First-principles data

Task: estimate the MACE-MPA-0 (machine-learned potential) result for ordered Ga0.5Al0.5N in P4/nmm, No. 129 (under 5 GPa pressure).
Answer: volume 9 Å^3/atom

Q: What does DFT-r2SCAN give for stannite Ag2ZnSiSe4 in I-42m, No. 121?
A: The volume is 24 Å^3/atom.